Simulation summary

B-niobium pentoxide (C2/c), Sc_Nb center | DD-RSH-CAM | displacement of Sc from the lattice site in charge state 0 0.14 Å